cubic ScFePd6 (Fm-3m)
functional: r²SCAN
mean Bader charge on scandium atoms: 1.65 e
mean Bader charge on iron atoms: 0.85 e
mean Bader charge on palladium atoms: -0.42 e

orthorhombic CsVO(PO4) (P2_12_12_1)
functional: r2SCAN+U
number of electrons in occupied 5p states per Cs atom: 6.0
mean energy of the filled cesium 5p states measured from the valence band edge: -7.09 eV
number of electrons in occupied 3d states per V atom: 3.1
mean energy of the filled vanadium 3d states measured from the valence band edge: -3.19 eV
number of electrons in occupied 3p states per P atom: 1.0
mean energy of the filled phosphorus 3p states measured from the valence band edge: -6.38 eV

tetragonal ZrTaFeRu (P4mm)
functional: r²SCAN
Zr 4d projected DOS at the Fermi level (states/eV per Zr atom): 0.44
Ta 5d projected DOS at the Fermi level (states/eV per Ta atom): 0.47
Fe 3d projected DOS at the Fermi level (states/eV per Fe atom): 0.44
Ru 4d projected DOS at the Fermi level (states/eV per Ru atom): 0.24

tetragonal Ti3MnRu2 (P4/mmm)
functional: r²SCAN
minimum Ti–Ru interatomic distance: 2.65 angstrom
minimum Ti–Mn interatomic distance: 2.67 angstrom

Nb5Mo4Pt (P4/mmm)
functional: r²SCAN
density of states at the Fermi level with spin-orbit coupling: 0.72 per eV per atom

C8H5F3O2 (P21/c)
functional: r2SCAN+rVV10 shifted to the HSE06 gap
n (λ = 589 nm, E at 28° to a): 1.65
index of refraction along b at a wavelength of 589 nm: 1.69
RI at 589 nm (47° from the c axis): 1.90

tetragonal La2FeIr4P3 (P-4m2)
functional: r²SCAN
largest on-site spin moment (sphere-integrated): 2.82 μB

tetragonal Sr2Ag3AuGa4 (P-4m2)
functional: r²SCAN
g(EF): 0.43 per eV per atom